DFT results

Crystal; Case; Method; Remark; Hf 4f7/2 core-level shift with respect to the substrate line [eV]
fluorinated monoclinic HfO2(-111), with 18.3 F per nm²; "surface Hf atom (bonded to 7 O and F; 5.5 Å below the adsorbate-free surface's top heavy atom) beside intact adsorbed InMe3, coverage 0.76 per nm²"; HSE06 ΔSCF on r²SCAN+rVV10 geometries; "its lab check passed, but had no case like this; the surface is metastable, as it has a lower form; partly dissociated, with a bond stretched by over 18%; at best metastable, as a reacted form is lower; a bond of the surface opens; less sure for a transition metal in a compound"; 0.05